{"compound": "Ti3WN6", "space_group": "P-1", "method": "DFT-r2SCAN", "maximum magnetic moment on an individual atom [μB]": 0.44, "net magnetization [T]": 0.00, "absolute value of the spin polarization at EF [%]": 0.00, "energy of the lowest non-ferromagnetic order relative to the ferromagnetic state [meV per magnetic atom]": -5}
{"compound": "Ti4CO2", "space_group": "R3m", "method": "r2SCAN+rVV10", "maximum magnetic moment on an individual atom [μB]": 0.70, "net magnetization [T]": 0.00, "absolute value of the spin polarization at EF [%]": 0.00, "energy of the lowest non-ferromagnetic order relative to the ferromagnetic state [meV per magnetic atom]": -34}
{"compound": "Ni7Fe10O24", "space_group": "P-1", "method": "DFT-r2SCAN", "maximum magnetic moment on an individual atom [μB]": 3.75, "net magnetization [T]": 0.00, "absolute value of the spin polarization at EF [%]": 98, "energy of the lowest non-ferromagnetic order relative to the ferromagnetic state [meV per magnetic atom]": -256}
{"compound": "VAu", "space_group": "P4/mmm", "method": "DFT-r2SCAN", "maximum magnetic moment on an individual atom [μB]": 2.10, "net magnetization [T]": 0.00, "absolute value of the spin polarization at EF [%]": 0.00, "energy of the lowest non-ferromagnetic order relative to the ferromagnetic state [meV per magnetic atom]": -212.7}